Simulation summary

PdRh₄ (Immm, No. 71), (001) face, 20.2 Å film by r²SCAN → density of states N(E) averaged over approximately E_F ± 0.2 eV 1.663 states/eV per atom